DFT results

formula  space group  case  theory  result
monoclinic V5S8  #12  (100) surface, top layer S, then S and 3 V and, on the other side, top layer VS2, then VS2  r²SCAN  surface energy averaged over both terminations 0.59 J m-2; mean direction-averaged surface stress (tensile positive) 1.0 N/m
triclinic Ag2Cu(NO3)4  #2  (001) surface, top layer O (out of NO), then O (out of NO), a half-occupied layer of O, N (out of NO), N, 2 O, Ag, Cu, Ag, 2 O, N, NO, 4 O, NO, O, NO and O and, on the other side, top layer O (out of NO), then a half-occupied layer of O, N (out of NO), O, N (out of NO) and O  r²SCAN  surface energy averaged over both terminations 0.22 J m-2; offset of occupied surface levels above the VB edge 0.19 eV; mean direction-averaged surface stress (tensile positive) 0.2 N/m
Sr2Au3GaAl4  P-4m2  (001) surface, ending in half a plane of Sr over Au and, on the other side, ending in half a plane of Sr over Al  r²SCAN  surface energy averaged over both terminations 1.16 J m-2; mean direction-averaged surface stress (tensile positive) 0.0 N/m
W3Se2S4  P3m1  (0001) surface, ending in S over W, S, S, W, S and Se and, on the other side, ending in Se over W, Se and S  r2SCAN+rVV10  surface energy averaged over both terminations 0.13 J m-2; cleavage energy E_cl 16.5 meV/Å^2; mean direction-averaged surface stress (tensile positive) 0.0 N/m
monoclinic Ag2CdSiSeS3  #8  (110) surface, top layer a half-occupied layer of Cd, then Se and, on the other side, top layer a half-occupied layer of Cd, then S  r²SCAN  surface energy averaged over both terminations 0.42 J m-2; mean direction-averaged surface stress (tensile positive) 0.1 N/m
tetragonal WMnIr6  #123  (100) surface, top layer MnIr, then 2 Ir and, on the other side, top layer 2 Ir, then WIr  r²SCAN  surface energy averaged over both terminations 2.92 J m-2; mean direction-averaged surface stress (tensile positive) 2.6 N/m
tetragonal CaYPt4Si4  #99  (101) surface, top layer PtSi, then PtSi and PtSi and, on the other side, top layer CaY, then PtSi  r²SCAN  surface energy averaged over both terminations 1.37 J m-2; mean direction-averaged surface stress (tensile positive) 1.3 N/m
hexagonal Ce5AgSn3  #193  (10-11) surface, top layer Sn, then Ce and, on the other side, top layer Ce, then Ag  r²SCAN  surface energy averaged over both terminations 0.97 J m-2; mean direction-averaged surface stress (tensile positive) 1.3 N/m